Relaxed structures from a DFT study of Ba on Hf's site next to S on O's site in HfO2 (P21/c)

They can include metastable forms and reference structures, such as a clean host or a free molecule. Learned potentials proposed many of the starting structures, and made any amorphous part.

A periodic cell (BaHf47O95S, charge +2), relaxed in HSE06:
144
Lattice="-4.2463 10.3485 -5.2284 4.2463 10.3485 5.2284 11.134 -5.1742 -5.2284" pbc="T T T"
O 6.163 6.357 -7.797
O 6.608 3.799 -7.695
O 6.529 9.238 -7.703
O 8.532 1.67 -7.067
O 8.825 6.703 -7.03
O 3.365 6.888 -7.031
Hf 5.043 2.776 -6.766
Hf 5.122 7.953 -6.782
Hf 0.026 7.99 -6.74
Hf 7.296 0.206 -6.328
Hf 2.208 5.385 -6.322
Hf 2.267 10.556 -6.342
Hf 7.302 10.583 -6.332
Hf 7.142 5.286 -6.234
O 9.048 9.348 -6.213
O 8.889 -0.957 -6
O 3.897 4.266 -5.982
O -1.136 9.502 -5.99
O 3.942 9.477 -6.016
O 8.976 4.189 -5.945
O 10.921 -3.88 -5.402
O 10.949 1.405 -5.353
O 10.881 11.664 -5.366
O 5.735 1.345 -5.342
O 0.637 6.492 -5.33
O 5.701 6.508 -5.264
O 10.956 6.492 -5.269
O 0.658 11.66 -5.327
O 5.768 11.677 -5.349
O 6.19 3.849 -5.08
O 1.227 8.962 -5.127
O 6.264 9.008 -5.12
O 8.052 0.936 -4.456
O 8.087 6.088 -4.496
O 8.097 11.2 -4.465
O 2.934 6.019 -4.411
O 2.957 11.224 -4.421
Hf -0.227 10.059 -4.161
Hf 4.69 10.126 -4.152
O -2.121 11.03 -4.225
Hf 9.692 -0.195 -4.145
Hf 4.634 4.964 -4.091
Hf 9.782 4.952 -4.116
Hf 9.789 10.137 -4.144
Hf 9.837 15.375 -4.103
Hf 6.88 2.39 -3.683
Hf 12.017 2.387 -3.699
Hf 1.804 7.5 -3.683
Hf 6.899 7.55 -3.713
Hf 1.819 12.73 -3.725
Hf 6.904 12.724 -3.72
Hf 12.007 12.687 -3.702
Hf 12.058 7.52 -3.626
O -1.559 8.467 -3.516
O 8.562 -1.699 -3.399
O 8.568 3.524 -3.362
O 3.5 8.626 -3.41
O 8.625 8.638 -3.447
O 8.584 13.834 -3.423
O 3.463 13.858 -3.393
O 3.44 3.5 -3.306
O 10.431 1.329 -2.756
O 5.322 1.279 -2.716
O 0.217 6.408 -2.72
O 5.333 6.432 -2.7
O 10.445 6.415 -2.703
S -2.142 10.527 -2.676
O 10.424 11.55 -2.748
O 5.301 11.616 -2.74
O 0.255 11.692 -2.731
O 5.306 16.789 -2.724
O 0.41 14.313 -2.619
O 5.816 -1.234 -2.505
O 0.699 3.91 -2.523
O 5.788 3.923 -2.487
O 10.947 3.916 -2.511
O 0.732 9.077 -2.499
O 5.816 9.105 -2.512
O 10.916 9.07 -2.517
O 5.802 14.27 -2.512
O 7.621 12.026 -1.862
O 7.656 1.712 -1.822
O 12.761 1.716 -1.812
O 2.567 6.843 -1.775
O 7.666 6.878 -1.844
O 12.774 6.853 -1.809
O 2.49 12.11 -1.797
O 2.544 17.272 -1.798
O 2.498 1.697 -1.719
Hf 4.258 8.006 -1.562
Hf -0.911 2.799 -1.507
Hf 4.235 2.779 -1.508
Hf 9.375 2.808 -1.533
Hf -0.898 7.942 -1.533
Hf 9.363 7.98 -1.528
Hf 4.246 13.147 -1.526
Hf -0.664 13.142 -1.323
Hf 1.292 0.173 -1.1
Hf 1.29 5.386 -1.113
Hf 6.522 5.383 -1.118
Hf 11.588 5.375 -1.059
Hf 1.385 10.542 -1.061
Hf 6.452 10.566 -1.085
Hf 1.369 15.801 -1.092
O 8.184 4.298 -0.782
O 13.312 4.301 -0.789
O 3.077 9.484 -0.811
O 8.153 9.463 -0.793
O 3.024 14.646 -0.819
O 2.952 4.141 -0.564
O 0.019 4.059 -0.089
O 4.914 6.537 -0.136
O 10.011 6.508 -0.103
O 4.883 11.671 -0.117
O 10.485 3.844 0.107
O 5.382 3.87 0.091
O 5.379 9.018 0.113
O 10.455 9.025 0.113
O 0.23 9.06 0.109
O 0.289 14.201 0.135
O 5.343 14.173 0.106
O 0.261 19.364 0.147
O 7.191 6.069 0.796
O 12.342 6.065 0.806
O 2.108 11.211 0.812
O 7.209 11.26 0.799
O 2.048 16.359 0.774
O 2.039 5.879 0.922
Hf 3.959 5.202 0.978
Hf 8.928 4.976 1.095
Hf 3.813 10.138 1.093
Hf 8.926 10.164 1.078
Hf 3.789 15.295 1.074
Ba 1.408 2.99 1.403
Hf 11.131 7.549 1.525
Hf 6.092 7.616 1.541
Hf 6.001 12.723 1.548
O 2.639 8.595 1.787
O 7.753 8.682 1.849
O 2.614 13.81 1.835
O 4.512 6.507 2.492
O 4.465 11.602 2.484
O 4.929 9.115 2.742
Hf 3.321 7.99 3.715

A periodic cell (BaHf47O95S), relaxed in HSE06:
144
Lattice="-4.2463 10.3485 -5.2284 4.2463 10.3485 5.2284 11.134 -5.1742 -5.2284" pbc="T T T"
Hf 7.733 7.651 -9.01
O 6.164 6.587 -8.14
O 6.476 3.715 -7.954
O 6.651 9.209 -7.791
O 8.478 1.803 -6.991
O 3.398 6.888 -7.048
Hf 5.029 2.777 -6.763
Hf 0.006 7.994 -6.757
Hf 5.124 7.966 -6.754
Ba 7.455 5.235 -6.434
Hf 7.329 0.212 -6.319
Hf 2.207 5.39 -6.323
Hf 2.214 10.547 -6.32
Hf 7.193 10.683 -6.336
O 9.073 -0.853 -6.051
S 8.302 7.799 -6.142
O 8.898 9.347 -6.115
O 3.894 4.302 -6.035
O 9.563 4.392 -5.979
O -1.188 9.496 -5.997
O 3.924 9.469 -6.037
O 10.929 -3.825 -5.401
O 5.744 1.269 -5.367
O 0.626 6.511 -5.353
O 10.908 1.306 -5.336
O 11.021 6.522 -5.303
O 0.641 11.667 -5.331
O 5.709 11.734 -5.343
O 10.88 11.668 -5.33
O 5.611 6.619 -5.214
O 6.068 3.693 -5.063
O 1.121 9.008 -5.125
O 6.234 9.127 -5.12
O 8.09 11.246 -4.479
O 8.04 0.854 -4.419
O 2.906 6.009 -4.414
O 2.946 11.176 -4.42
O -2.211 11.23 -4.282
Hf 9.758 -0.181 -4.154
Hf 9.763 15.305 -4.181
Hf 4.675 4.976 -4.142
Hf 9.833 4.952 -4.054
Hf -0.46 10.121 -4.134
Hf 4.668 10.101 -4.125
Hf 9.803 10.164 -4.091
O 8.094 5.906 -4.017
Hf 1.846 12.704 -3.752
Hf 6.862 2.361 -3.697
Hf 12.075 2.356 -3.691
Hf 1.789 7.54 -3.714
Hf 6.917 7.513 -3.705
Hf 12.064 7.539 -3.68
Hf 6.856 12.737 -3.71
Hf 12.009 12.727 -3.705
O 8.647 3.372 -3.471
O 3.537 13.759 -3.468
O 8.584 -1.676 -3.42
O 3.475 3.477 -3.378
O -1.664 8.65 -3.385
O 3.5 8.606 -3.414
O 8.624 8.671 -3.412
O 8.455 13.892 -3.41
O -1.561 13.746 -3.333
O 5.31 1.25 -2.726
O 10.423 1.316 -2.723
O 0.228 6.416 -2.739
O 5.318 6.412 -2.672
O 10.502 6.456 -2.69
O 10.44 11.535 -2.717
O 0.224 11.592 -2.718
O 5.295 11.587 -2.725
O 5.323 16.789 -2.726
O 5.807 -1.249 -2.51
O 0.692 3.924 -2.504
O 5.811 3.919 -2.483
O 10.939 3.925 -2.486
O 0.708 9.08 -2.533
O 5.806 9.081 -2.509
O 10.958 9.083 -2.519
O 0.814 14.323 -2.537
O 5.772 14.269 -2.497
O 2.521 1.713 -1.781
O 7.605 1.738 -1.776
O 12.799 1.675 -1.798
O 2.521 6.893 -1.796
O 12.805 6.881 -1.821
O 7.606 12.031 -1.848
O 2.471 12.098 -1.797
O 2.518 17.288 -1.786
O 7.572 7.006 -1.7
Hf -0.882 2.808 -1.554
Hf -0.502 13.112 -1.569
Hf 4.248 2.8 -1.524
Hf 9.313 2.839 -1.544
Hf -0.824 7.935 -1.527
Hf 4.265 7.949 -1.527
Hf 9.346 7.982 -1.519
Hf 4.229 13.131 -1.525
Hf 1.334 0.215 -1.083
Hf 1.361 5.388 -1.094
Hf 6.457 5.408 -1.092
Hf 11.574 5.403 -1.08
Hf 6.444 10.539 -1.091
Hf 1.386 15.795 -1.07
Hf 1.38 10.473 -1.04
O 3.045 4.274 -0.762
O 13.296 4.291 -0.809
O 8.187 4.364 -0.84
O 3.139 9.504 -0.822
O 8.19 9.505 -0.808
O 3.069 14.669 -0.822
O 4.871 6.493 -0.081
O 9.993 6.51 -0.108
O 4.899 11.674 -0.118
O 5.375 3.831 0.107
O 0.24 3.852 0.086
O 10.471 3.865 0.1
O 5.402 8.997 0.114
O 10.494 9.004 0.094
O 0.214 14.23 0.077
O 5.361 14.177 0.11
O 0.261 19.37 0.064
O 0.522 8.951 0.161
O 2.083 6.003 0.817
O 7.176 6.012 0.847
O 12.318 6.078 0.77
O 2.137 11.209 0.831
O 7.204 11.227 0.798
O 2.084 16.385 0.822
Hf 3.813 4.952 1.09
Hf 8.924 4.98 1.087
Hf 3.835 10.133 1.096
Hf 8.921 10.14 1.069
Hf 3.824 15.308 1.076
Hf 6.031 7.548 1.53
Hf 11.15 7.562 1.527
Hf 6.039 12.725 1.533
O 2.678 8.601 1.825
O 7.746 8.632 1.811
O 2.631 13.813 1.79
O 4.459 6.43 2.526
O 4.474 11.609 2.489
O 4.962 9.108 2.728
Hf 3.376 7.978 3.698

A periodic cell (BaHf47O95S, charge -2), relaxed in HSE06:
144
Lattice="-4.2463 10.3485 -5.2284 4.2463 10.3485 5.2284 11.134 -5.1742 -5.2284" pbc="T T T"
Hf 7.801 7.586 -8.924
O 6.089 6.545 -8.126
O 6.485 3.701 -7.961
O 6.673 9.115 -7.735
O 8.533 7.212 -7.056
O 8.485 1.75 -7.01
O 3.359 6.916 -7.035
Hf 5.043 2.763 -6.767
Hf -0.01 7.973 -6.767
Hf 5.115 7.96 -6.766
Ba 7.438 5.236 -6.392
Hf 7.319 0.177 -6.331
Hf 2.215 5.388 -6.318
Hf 2.189 10.555 -6.321
Hf 7.355 10.562 -6.306
O 3.932 4.351 -6.059
O 9.124 9.569 -6.053
O 9.073 -0.872 -6.044
O -1.172 9.485 -6.031
O 3.918 9.493 -6.041
O 9.54 4.292 -5.938
O 10.92 -3.849 -5.391
O 5.765 1.236 -5.371
O 0.629 6.514 -5.355
O 10.907 1.302 -5.331
O 10.917 6.509 -5.296
O 0.622 11.677 -5.338
O 5.749 11.688 -5.341
O 10.906 11.686 -5.32
O 5.581 6.683 -5.193
O 1.124 9.012 -5.122
O 6.248 9.108 -5.117
O 6.015 3.611 -5.049
O 8.037 0.798 -4.418
O 2.906 6.001 -4.397
O -2.19 11.192 -4.38
O 2.909 11.208 -4.418
O 8.062 11.213 -4.388
Hf 4.62 10.171 -4.157
Hf 9.775 15.307 -4.167
Hf 9.791 -0.221 -4.134
Hf 10.075 4.817 -4.067
Hf 4.702 4.977 -4.131
Hf -0.461 10.122 -4.129
Hf 9.78 10.103 -4.133
Hf 6.922 2.342 -3.7
Hf 12.112 2.306 -3.669
Hf 1.791 7.542 -3.714
Hf 12.037 7.555 -3.685
Hf 1.754 12.731 -3.703
Hf 6.857 12.733 -3.711
Hf 11.994 12.704 -3.713
S 7.804 5.585 -3.583
Hf 6.699 7.715 -3.624
O 8.834 3.176 -3.5
O -1.543 13.815 -3.504
O 8.572 -1.686 -3.423
O 3.47 3.471 -3.412
O -1.662 8.631 -3.397
O 3.497 8.621 -3.426
O 8.577 8.572 -3.448
O 3.5 13.759 -3.444
O 8.463 13.875 -3.419
O 5.334 1.248 -2.736
O 10.511 1.218 -2.699
O 0.231 6.391 -2.749
O 10.53 6.402 -2.692
O 10.439 11.52 -2.724
O 0.193 11.597 -2.716
O 5.282 11.617 -2.728
O 5.314 16.778 -2.737
O 5.208 6.462 -2.643
O 5.796 -1.25 -2.51
O 0.693 3.907 -2.497
O 5.765 3.893 -2.469
O 11.024 3.872 -2.452
O 10.908 9.048 -2.508
O 0.695 9.077 -2.522
O 5.727 9.162 -2.485
O 0.733 14.29 -2.51
O 5.765 14.277 -2.498
O 2.513 1.725 -1.798
O 7.618 1.73 -1.769
O 12.811 1.726 -1.769
O 2.467 6.939 -1.77
O 12.799 6.892 -1.798
O 2.491 12.076 -1.8
O 7.561 12.098 -1.794
O 2.514 17.258 -1.803
Hf -0.84 7.894 -1.552
Hf -0.876 2.794 -1.524
Hf 4.238 2.816 -1.526
Hf 9.365 2.767 -1.533
O 7.397 7.237 -1.475
Hf 4.203 7.968 -1.482
Hf 9.281 7.96 -1.514
Hf 4.221 13.14 -1.533
Hf -0.862 13.182 -1.549
Hf 1.34 0.214 -1.09
Hf 1.352 5.367 -1.085
Hf 6.51 5.421 -1.148
Hf 11.589 5.404 -1.067
Hf 1.328 10.546 -1.078
Hf 6.44 10.576 -1.062
Hf 1.343 15.747 -1.075
O 8.23 9.602 -0.857
O 3.084 4.337 -0.833
O 8.202 4.307 -0.833
O 13.32 4.311 -0.814
O 3.093 9.54 -0.821
O 3.062 14.662 -0.822
O 4.877 6.521 -0.081
O 9.963 6.489 -0.124
O 4.889 11.694 -0.106
O 5.387 3.841 0.101
O 10.479 3.844 0.104
O 0.246 3.851 0.111
O 5.372 9.028 0.121
O 10.468 8.969 0.091
O 0.259 14.203 0.125
O 5.363 14.186 0.107
O 0.274 19.37 0.063
O 0.556 8.954 0.196
O 2.106 6.007 0.806
O 12.29 6.058 0.788
O 2.089 11.223 0.822
O 7.191 11.209 0.825
O 2.091 16.375 0.812
O 7.159 5.959 0.853
Hf 8.905 4.95 1.085
Hf 3.862 4.974 1.074
Hf 3.804 10.143 1.094
Hf 8.931 10.147 1.065
Hf 3.807 15.297 1.073
Hf 6.04 7.538 1.505
Hf 11.13 7.551 1.527
Hf 6.03 12.734 1.538
O 2.698 8.594 1.82
O 7.765 8.602 1.765
O 2.632 13.804 1.805
O 4.466 6.434 2.524
O 4.457 11.605 2.49
O 4.976 9.105 2.716
Hf 3.401 7.985 3.708

A periodic cell (BaHf47O95S, charge +2), relaxed in DD-r2SCAN (22% exact exchange):
144
Lattice="-4.2408 10.328 -5.2028 4.2408 10.328 5.2028 11.0645 -5.164 -5.2028" pbc="T T T"
O 6.11 6.341 -7.761
O 6.555 3.789 -7.662
O 6.482 9.217 -7.673
O 8.457 1.681 -7.022
O 8.758 6.679 -6.991
O 3.316 6.891 -6.981
Hf 5.08 7.933 -6.753
Hf 5 2.764 -6.734
Hf 0.006 7.967 -6.709
Hf 7.24 0.201 -6.299
Hf 2.177 5.369 -6.294
Hf 2.235 10.529 -6.314
Hf 7.246 10.555 -6.303
Hf 7.087 5.269 -6.203
O 8.992 9.332 -6.199
O 8.846 -0.934 -5.993
O 3.874 4.276 -5.974
O -1.138 9.498 -5.981
O 3.918 9.475 -6.006
O 8.916 4.179 -5.914
O 10.845 -3.875 -5.369
O 5.685 1.341 -5.314
O 10.868 1.396 -5.322
O 0.611 6.48 -5.301
O 0.634 11.64 -5.302
O 10.805 11.638 -5.337
O 5.717 11.651 -5.319
O 5.653 6.493 -5.238
O 10.879 6.474 -5.242
O 6.145 3.833 -5.057
O 1.21 8.941 -5.11
O 6.223 8.985 -5.102
O 8.024 6.059 -4.459
O 7.985 0.912 -4.416
O 2.89 5.983 -4.372
O 2.909 11.173 -4.378
O 8.032 11.156 -4.43
O -2.133 10.997 -4.208
Hf 9.641 -0.195 -4.126
Hf 9.724 4.939 -4.095
Hf 4.599 4.954 -4.072
Hf -0.237 10.038 -4.146
Hf 4.654 10.106 -4.134
Hf 9.731 10.116 -4.124
Hf 9.777 15.344 -4.085
Hf 6.835 2.385 -3.667
Hf 11.947 2.381 -3.683
Hf 1.782 7.486 -3.669
Hf 6.851 7.537 -3.696
Hf 1.795 12.707 -3.711
Hf 6.857 12.698 -3.704
Hf 11.937 12.662 -3.686
Hf 11.988 7.505 -3.61
O -1.548 8.433 -3.518
O 8.526 -1.718 -3.404
O 8.526 3.497 -3.354
O 3.487 8.584 -3.413
O 8.586 8.599 -3.447
O 3.455 13.802 -3.399
O 8.544 13.784 -3.428
O 3.427 3.469 -3.313
O 5.283 1.271 -2.702
O 10.367 1.322 -2.738
O 0.202 6.392 -2.704
O 5.292 6.415 -2.684
O 10.38 6.397 -2.686
S -2.146 10.504 -2.667
O 10.357 11.524 -2.731
O 5.258 11.586 -2.722
O 0.236 11.667 -2.722
O 5.266 16.751 -2.706
O 0.412 14.282 -2.609
O 5.785 -1.232 -2.499
O 0.693 3.904 -2.517
O 5.757 3.916 -2.478
O 10.894 3.906 -2.505
O 0.726 9.06 -2.493
O 5.785 9.087 -2.506
O 10.861 9.052 -2.511
O 5.772 14.241 -2.505
O 7.596 1.729 -1.791
O 12.683 1.726 -1.788
O 7.606 6.884 -1.816
O 12.691 6.859 -1.784
O 7.561 12.021 -1.837
O 2.448 12.112 -1.766
O 2.509 17.257 -1.771
O 2.466 1.713 -1.694
O 2.533 6.85 -1.749
Hf 4.234 7.986 -1.555
Hf -0.908 2.787 -1.499
Hf 4.212 2.77 -1.505
Hf 9.325 2.797 -1.523
Hf -0.898 7.922 -1.526
Hf 9.314 7.958 -1.521
Hf 4.221 13.115 -1.52
Hf -0.662 13.107 -1.32
Hf 1.282 0.171 -1.097
Hf 1.278 5.372 -1.112
Hf 6.485 5.369 -1.113
Hf 11.527 5.359 -1.057
Hf 1.374 10.515 -1.059
Hf 6.415 10.539 -1.082
Hf 1.356 15.762 -1.09
O 8.156 4.309 -0.796
O 13.259 4.31 -0.808
O 3.076 9.488 -0.83
O 8.125 9.462 -0.809
O 3.024 14.639 -0.837
O 2.95 4.157 -0.589
O 0.029 4.041 -0.088
O 4.885 6.527 -0.132
O 9.954 6.494 -0.099
O 4.851 11.648 -0.112
O 10.439 3.831 0.101
O 5.359 3.859 0.088
O 0.235 9.034 0.101
O 5.358 8.997 0.107
O 10.412 9.002 0.106
O 5.323 14.141 0.098
O 0.294 14.167 0.126
O 0.266 19.321 0.14
O 7.141 6.032 0.813
O 12.269 6.03 0.818
O 2.083 11.162 0.826
O 7.161 11.213 0.812
O 2.024 16.302 0.786
O 2.019 5.849 0.933
Hf 3.941 5.192 0.975
Hf 8.889 4.966 1.09
Hf 3.798 10.118 1.087
Hf 8.887 10.143 1.072
Hf 3.775 15.266 1.067
Ba 1.435 2.989 1.392
Hf 11.08 7.535 1.516
Hf 6.063 7.601 1.531
Hf 5.973 12.699 1.536
O 2.647 8.553 1.756
O 7.737 8.638 1.818
O 2.622 13.757 1.804
O 4.489 6.489 2.485
O 4.443 11.575 2.477
O 4.919 9.096 2.721
Hf 3.319 7.968 3.696

A periodic cell (BaHf47O95S), relaxed in DD-r2SCAN (22% exact exchange):
144
Lattice="-4.2408 10.328 -5.2028 4.2408 10.328 5.2028 11.0645 -5.164 -5.2028" pbc="T T T"
Hf 7.664 7.634 -8.964
O 6.097 6.57 -8.092
O 6.413 3.707 -7.922
O 6.594 9.188 -7.755
O 3.337 6.896 -6.995
O 8.39 1.839 -6.924
Hf 5.072 7.944 -6.72
Hf -0.02 7.974 -6.724
Ba 7.405 5.21 -6.408
Hf 7.268 0.211 -6.287
Hf 2.168 5.374 -6.293
Hf 2.176 10.524 -6.292
Hf 7.129 10.654 -6.301
S 8.24 7.779 -6.113
O 8.836 9.324 -6.088
O 9.021 -0.825 -6.044
O 3.865 4.314 -6.026
O 9.546 4.441 -5.989
O -1.193 9.495 -5.983
O 3.895 9.473 -6.029
O 10.847 -3.82 -5.367
O 5.688 1.267 -5.336
O 10.826 1.304 -5.302
O 0.594 6.5 -5.319
O 10.949 6.52 -5.264
O 0.609 11.646 -5.301
O 10.797 11.644 -5.3
O 5.651 11.71 -5.312
O 5.559 6.605 -5.187
O 1.101 8.988 -5.107
O 6.182 9.103 -5.094
O 6.016 3.68 -5.042
O 7.965 0.827 -4.376
O 2.858 5.975 -4.375
O 2.894 11.132 -4.381
O 8.018 11.205 -4.442
O -2.23 11.19 -4.245
Hf 9.696 15.276 -4.16
Hf 9.694 -0.18 -4.133
Hf 4.634 4.967 -4.123
Hf -0.473 10.103 -4.112
Hf 4.624 10.083 -4.103
Hf 9.737 10.144 -4.069
Hf 9.773 4.951 -4.039
O 8.026 5.88 -3.978
Hf 11.997 2.348 -3.67
Hf 6.811 2.359 -3.682
Hf 1.761 7.527 -3.697
Hf 6.861 7.5 -3.685
Hf 11.989 7.53 -3.659
Hf 1.818 12.68 -3.737
Hf 6.798 12.712 -3.692
Hf 11.933 12.705 -3.687
O 8.607 3.348 -3.485
O 3.517 13.709 -3.47
O 8.539 -1.696 -3.425
O 3.454 3.448 -3.38
O -1.658 8.613 -3.382
O 3.48 8.567 -3.416
O 8.573 8.639 -3.401
O 8.405 13.842 -3.414
O -1.561 13.706 -3.33
O 5.265 1.245 -2.709
O 10.351 1.307 -2.702
O 0.202 6.405 -2.717
O 5.272 6.397 -2.657
O 10.431 6.44 -2.673
O 10.37 11.511 -2.698
O 0.208 11.564 -2.702
O 5.244 11.559 -2.705
O 5.274 16.752 -2.708
O 5.769 -1.245 -2.504
O 0.682 3.918 -2.496
O 5.773 3.912 -2.477
O 10.879 3.918 -2.48
O 0.702 9.059 -2.527
O 5.768 9.062 -2.499
O 10.896 9.067 -2.51
O 5.734 14.241 -2.489
O 0.801 14.296 -2.53
O 2.482 1.729 -1.755
O 12.715 1.679 -1.773
O 7.542 1.759 -1.75
O 2.483 6.896 -1.771
O 12.715 6.89 -1.789
O 7.538 12.025 -1.82
O 2.429 12.096 -1.767
O 2.477 17.274 -1.757
O 7.509 7.009 -1.673
Hf -0.504 13.084 -1.558
Hf -0.886 2.799 -1.544
Hf 4.217 2.79 -1.518
Hf 9.258 2.831 -1.54
Hf -0.828 7.922 -1.512
Hf 4.231 7.931 -1.517
Hf 9.289 7.963 -1.509
Hf 4.196 13.1 -1.515
Hf 9.219 13.094 -1.527
Hf 1.317 0.21 -1.078
Hf 1.342 5.374 -1.089
Hf 6.416 5.392 -1.09
Hf 11.506 5.388 -1.075
Hf 6.4 10.512 -1.085
Hf 1.368 15.759 -1.065
Hf 1.355 10.449 -1.036
O 8.154 4.375 -0.857
O 3.035 4.284 -0.775
O 13.236 4.3 -0.824
O 3.123 9.505 -0.837
O 8.152 9.504 -0.819
O 3.06 14.661 -0.835
O 4.835 6.481 -0.078
O 9.931 6.498 -0.101
O 4.86 11.652 -0.111
O 0.237 3.839 0.082
O 5.35 3.82 0.1
O 10.417 3.853 0.094
O 5.37 8.975 0.109
O 10.443 8.984 0.088
O 5.334 14.146 0.105
O 0.215 14.205 0.075
O 0.261 19.326 0.061
O 0.516 8.92 0.157
O 2.055 5.971 0.829
O 12.238 6.043 0.784
O 2.106 11.163 0.849
O 7.148 11.182 0.814
O 2.053 16.329 0.841
O 7.122 5.977 0.86
Hf 3.794 4.944 1.084
Hf 8.876 4.972 1.082
Hf 3.81 10.114 1.092
Hf 8.874 10.121 1.066
Hf 3.804 15.281 1.074
Hf 5.997 7.534 1.52
Hf 11.09 7.549 1.518
Hf 6.004 12.701 1.525
O 2.677 8.56 1.8
O 7.72 8.591 1.784
O 2.636 13.762 1.763
O 4.433 6.413 2.517
O 4.445 11.583 2.484
O 4.944 9.091 2.71
Hf 3.366 7.957 3.681

A periodic cell (BaHf47O95S, charge -2), relaxed in DD-r2SCAN (22% exact exchange):
144
Lattice="-4.2408 10.328 -5.2028 4.2408 10.328 5.2028 11.0645 -5.164 -5.2028" pbc="T T T"
Hf 7.731 7.574 -8.878
O 6.025 6.528 -8.078
O 6.421 3.692 -7.93
O 6.615 9.103 -7.706
O 3.302 6.923 -6.983
O 8.441 7.233 -6.994
O 8.398 1.791 -6.939
Hf 5.069 7.939 -6.734
Hf -0.034 7.954 -6.732
Ba 7.398 5.21 -6.376
Hf 7.259 0.177 -6.298
Hf 2.179 5.373 -6.288
Hf 2.155 10.532 -6.292
Hf 7.295 10.537 -6.274
O 9.024 -0.839 -6.039
O 9.536 4.347 -5.953
O 3.904 4.361 -6.05
O -1.175 9.487 -6.017
O 3.889 9.493 -6.03
O 9.075 9.578 -6.041
O 10.841 -3.84 -5.357
O 5.71 1.236 -5.338
O 10.829 1.299 -5.297
O 0.599 6.502 -5.321
O 10.847 6.512 -5.26
O 0.593 11.656 -5.306
O 5.693 11.667 -5.312
O 10.827 11.667 -5.286
O 5.533 6.666 -5.169
O 1.105 8.991 -5.104
O 6.201 9.085 -5.098
O 5.969 3.603 -5.029
O 7.963 0.774 -4.375
O 2.863 5.97 -4.361
O 2.862 11.166 -4.379
O -2.213 11.146 -4.332
O 7.988 11.169 -4.347
Hf 9.727 -0.216 -4.113
Hf 10.019 4.82 -4.053
Hf 4.662 4.968 -4.113
Hf -0.472 10.105 -4.106
Hf 9.716 10.089 -4.111
Hf 4.582 10.153 -4.136
Hf 9.709 15.28 -4.146
Hf 6.871 2.342 -3.684
Hf 1.767 7.53 -3.697
Hf 11.964 7.548 -3.665
Hf 1.727 12.708 -3.684
Hf 6.8 12.709 -3.693
Hf 11.922 12.684 -3.694
Hf 12.036 2.301 -3.648
S 7.757 5.573 -3.569
Hf 6.654 7.698 -3.613
O 8.79 3.161 -3.513
O -1.532 13.755 -3.507
O 8.529 -1.704 -3.428
O 3.449 3.444 -3.412
O 8.53 8.541 -3.443
O -1.651 8.591 -3.395
O 3.479 8.583 -3.426
O 3.479 13.712 -3.439
O 8.414 13.825 -3.424
O 5.288 1.245 -2.717
O 10.439 1.215 -2.679
O 0.211 6.38 -2.727
O 10.463 6.391 -2.673
O 10.371 11.497 -2.703
O 0.172 11.57 -2.695
O 5.234 11.589 -2.708
O 5.268 16.742 -2.716
O 5.17 6.446 -2.628
O 5.76 -1.244 -2.504
O 0.685 3.904 -2.489
O 5.728 3.884 -2.461
O 10.848 9.035 -2.499
O 0.694 9.058 -2.518
O 5.693 9.144 -2.478
O 5.728 14.249 -2.491
O 0.72 14.262 -2.499
O 10.964 3.869 -2.447
O 2.474 1.742 -1.768
O 12.711 6.905 -1.764
O 2.452 12.07 -1.77
O 7.496 12.093 -1.766
O 2.476 17.245 -1.773
O 7.56 1.747 -1.75
O 12.722 1.745 -1.737
O 2.433 6.941 -1.744
Hf -0.878 2.786 -1.514
Hf 4.209 2.806 -1.518
Hf 9.313 2.761 -1.53
O 7.345 7.225 -1.453
Hf -0.838 7.879 -1.536
Hf 4.174 7.95 -1.473
Hf 9.226 7.94 -1.506
Hf 4.19 13.111 -1.522
Hf 9.234 13.081 -1.531
Hf -0.868 13.152 -1.534
Hf 1.323 0.21 -1.082
Hf 1.338 5.352 -1.079
Hf 6.466 5.405 -1.139
Hf 11.523 5.391 -1.06
Hf 1.307 10.52 -1.075
Hf 6.398 10.549 -1.058
Hf 1.325 15.711 -1.067
O 8.191 9.595 -0.869
O 3.076 4.348 -0.845
O 8.163 4.309 -0.838
O 13.263 4.326 -0.831
O 3.081 9.54 -0.834
O 3.053 14.654 -0.833
O 4.842 6.507 -0.076
O 9.902 6.478 -0.117
O 4.852 11.67 -0.099
O 0.246 3.839 0.107
O 5.363 3.832 0.098
O 10.426 3.834 0.097
O 5.344 9.006 0.116
O 10.418 8.951 0.084
O 0.259 14.178 0.122
O 5.338 14.154 0.102
O 0.276 19.328 0.06
O 0.557 8.921 0.189
O 2.077 5.967 0.826
O 12.211 6.024 0.804
O 2.056 11.172 0.844
O 7.138 11.164 0.84
O 2.062 16.318 0.835
O 7.107 5.929 0.867
Hf 8.858 4.941 1.081
Hf 3.841 4.963 1.073
Hf 3.782 10.124 1.09
Hf 8.886 10.128 1.061
Hf 3.791 15.27 1.071
Hf 6.008 7.526 1.498
Hf 11.072 7.539 1.519
Hf 5.997 12.71 1.53
O 7.739 8.565 1.742
O 2.701 8.55 1.793
O 2.64 13.752 1.777
O 4.441 6.417 2.518
O 4.43 11.58 2.485
O 4.96 9.089 2.699
Hf 3.392 7.965 3.691
